Computed values

crystal	space group	case	theory	computed direct gap Eg,dir [eV]
Al2PSb	Pmc21	+1% biaxial strain in the (001) plane	DFT (LDA)	0.768